Computed values

* gas-phase dissociative electron attachment e⁻ + PGMEA → CH3CHOC(O)CH3 + CH2OMe⁻ (rearranged), parent molecule: 1-methoxy-2-propyl acetate: B2GP-PLYP-D3(BJ)//ωB97X-D3(BJ) (remark: not checked against measurements) reaction threshold energy from thermochemistry at 0 K 1.73 eV